Computed values

near-interface V_O plus F for Al$_2$O$_3$ on Ga-terminated GaAs(001), 0.1 Å into the amorphous Al2O3 from interface 1, the upper cation-terminated (001) face of GaAs against Al2O3 by HISS (remark: one site in one model; shallow levels aren't counted) -> stable charge state at the VBM of GaAs 1 e, stable charge state at the CBM of GaAs -1 e
Ga-site vacancy with H added, near the interface of SiO$_2$ on the polar faces of GaN, 3.3 Å inside GaN from interface 1, SiO$_2$/GaN on the (0001) Ga face by DFT (r2SCAN) (remark: one site in one model; not checked against measurements) -> hydrogen binding energy (positive when bound, relative to the free atom) for a charge-conserving reaction at q = 0 4.75 eV, hydrogen binding energy (positive when bound, relative to the free atom) for a charge-conserving reaction at q = -1 4.81 eV, hydrogen binding energy (positive when bound, relative to the free atom) for a charge-conserving reaction at q = -2 4.76 eV, H removal energy referenced to the free atom at E$_F$ = (E$_c$ + E$_v$)/2 of GaN (positive if bound) 4.80 eV, binding energy with respect to free atomic hydrogen for a Fermi level at the GaN conduction-band edge (positive means favourable) 4.08 eV
amorphous mixed oxide of indium, gallium and zinc in the atomic proportions 1:4:1, Ga atom (bonded to 4 O at 1.79 to 1.89 Å), quenched structure 6, no defects by LAK on r2SCAN geometries (remark: such values missed their lab check; a learned potential made the glass) -> ⁷¹Ga quadrupole coupling constant (C_Q) -20.5 MHz
gas-phase ion-pair formation e⁻ + Al(EtCp)Me → AlMe⁺ + EtCp⁻ + e⁻ by CCSD(T)//ωB97X-D3(BJ) (remark: not checked against measurements) -> reaction threshold energy from thermochemistry at 0 K 8.05 eV
amorphous mixed oxide of indium, gallium and zinc in the atomic proportions 2:1:2, In atom (bonded to 5 O; 3.11 Å from the defect) at interstitial H (charge +1; as a hydroxyl; nearest metals Zn at 2.5 Å, In at 2.6 Å, In at 2.7 Å, Zn at 2.9 Å and In at 3.1 Å) by DFT (r2SCAN) (remark: not checked against measurements; a learned potential made the glass; without the cell's charged background, about 0.2 eV higher per unit of positive charge; with the core hole its sign may differ) -> initial-state ΔBE(In 1s) vs. the In mean in the defect-free film 0.21 eV, ΔE$_B$(In 1s, initial state) with respect to the same site in the defect-free cell 0.01 eV
silver interstitial in amorphous Al$_2$O$_3$, total charge +2, E$_F$ halfway between the band edges, sample mean over cells with the metal at each cell's lowest-energy site by r2SCAN+rVV10 on r2SCAN geometries (remark: not checked against measurements; a learned potential made the glass; the glass settled further in some cells) -> solution energy relative to bulk Ag 3.51 eV, incorporation energy relative to an isolated Ag atom 0.34 eV
aqueous-phase oxidation of the Ge-Ge bond of GeH$_2$(OH)-GeH$_3$ (Ge cluster model) by H$_2$O$_2$ + F⁻, one-step oxidation mechanism, with 3 additional explicit waters, etchant as a preformed complex at 1 M by ωB97M-V/SMD//B3LYP-D4 (remark: this method missed its lab check) -> ΔG of the reactant complex vs. separated reactants (25 °C) 9.4 kJ mol⁻¹, ΔG$_{TS}$ relative to separated reactants, 2 Ge-O bond formations, Ge-Ge scission, O-O scission and H transfer, 25 °C 133.3 kJ mol⁻¹, product-complex free energy at 25 °C, referenced to the free reactants -353.7 kJ mol⁻¹
Q³ α-cristobalite SiO$_2$(101) surface (4.9 SiOH nm⁻²), band of the symmetric Ga-C stretch of CH3 bonded to Ga (one mode per cell) at the reacting site after the step Hf-O-H* + GaMe3 → Hf-O-GaMe2* + CH4 (earlier: HfCl4 binds at O-H and loses Cl as HCl, then H2O replaces the grafted group's Cl with OH, releasing HCl (three times)), computational cell 1.6 nm² in area by rev-vdW-DF2 (remark: the product may have lower forms) -> average bond length for the stretching mode 1.960 Å
zinc blende Al0.67Sc0.33N with Zn on 8.33% of the cation sites and O on 8.33% of the anion sites, stress-free, one quasi-random Al28Sc16Zn4N44O4 cell by HSE06 on r2SCAN+rVV10 geometries (remark: not checked against measurements) -> ΔE$_v$ relative to wurtzite (anion alignment) -0.10 eV, LUMO level relative to the wurtzite phase's LUMO, aligned at the anions -0.51 eV
gaseous SnS, name: tin monosulfide by binary-encounter-Bethe (BEB) theory on G0W0 levels//ωB97X-D3(BJ) (remark: not checked against measurements) -> Maxwellian-averaged ionization rate coefficient at an electron temperature of 2 eV 6.9e-16 m³/s, Maxwellian-averaged ionization rate coefficient at an electron temperature of 3 eV 4.5e-15 m³/s, Maxwellian-averaged ionization rate coefficient at an electron temperature of 5 eV 2.3e-14 m³/s, Maxwellian-averaged ionization rate coefficient at an electron temperature of 10 eV 9e-14 m³/s
reaction MoH2Cp2* → MoHCp2* + H* on Mo(110) precovered with 1.1 (Cp) per nm², slab area 1.75 × 10⁻¹⁴ cm² per cell by optB88-vdW//rev-vdW-DF2 (remark: the same calculation in rev-vdW-DF2 missed its lab check on clean surfaces' barriers; an adsorbate's ring lies on the surface, and has nearly left its metal; it may split as it lands) -> forward barrier E$_a$,fwd, referenced to the adsorbed reactant 0.14 eV
theta-Al$_2$O$_3$ (C2/m), Ga–N complex (Ga$_{\mathrm{Al}}$–N$_{\mathrm{O}}$), charge 0, spin 1/2, on the Al site with 4 O at a mean 1.77 Å and the O site with 3 Al at a mean 1.79 Å, about C1 symmetry, nucleus: O with 3 Al at 1.76 to 1.89 Å, 2.6 Å from the atom with the most spin by r2SCAN on HSE06 geometries (remark: in a test radical the isotropic part was over 25% off the all-electron value) -> isotropic hyperfine parameter a for ¹⁷O -25.2 MHz, ¹⁷O dipolar hyperfine coupling T (A∥ = a$_{iso}$ + 2T) -11.0 MHz